DFT results

formula & space group & system & theory & remark & frequency of the lowest Γ-point optical mode (negative values denote imaginary frequencies) [1/cm] \\
\hline
In2GaAlP4 & P-4m2 & - & PBEsol & - & 61.72 \\
Co2RuNi & P-6m2 & - & MACE-MPA-0 (machine-learned potential) & not the ground state & 104.4 \\
ReSSe & P-3m1 & - & PBE+D3(BJ) & - & 24.25 \\
cubic Mg2Sn & - & - & MS2 & - & 191.4 \\
CaAl2HfO6 & P4/mmm & - & r2SCAN+rVV10 & - & -207.3 \\
Ta2ZnSn & Pmmm & +1.6% equibiaxial strain in (001) & PBE & - & -59.72 \\
In2SeS & P63mc & - & PBEsol+D3 & - & 23.76 \\
MnPtPd2Ni4 & Pmmm & - & MACE-MPA-0 (machine-learned potential) & - & 96.44 \\
CaMg2Sb2 & P-3m1 & - & r2SCAN & - & 79.76 \\
wurtzite GaAs & - & - & PBEsol+D3(BJ) & - & 52.51 \\
SiGe & Pmma & P = 6 GPa & PBE & - & 87.02 \\
LiInSe2 & P-4m2 & - & PBEsol & - & 57.85 \\